Compound	Case	Functional	Si-Cl distance at the transition state (a bond that the reaction forms) [Å]	O-H distance at the transition state (a bond that the reaction forms) [Å]	Scissile Cl–H bond length in the transition structure [Å]	Scissile Si–O bond length in the transition structure [Å]
(101) face of low cristobalite (SiO2) bearing 4.9 Cl atoms per nm²	etch step (*O)2SiCl2 + HCl(g) → (*O)SiCl3 + *OH (HCl breaking the Si-O back bond; once the site has reacted with 1 HCl), 1.63 nm² surface cell	r2SCAN+rVV10	2.44	1.06	1.72	1.80